crystal, space group, functional, magnetic moment [Bohr magnetons per atom]
Ta3W12MoN24, P63/mcm, r2SCAN, 0.00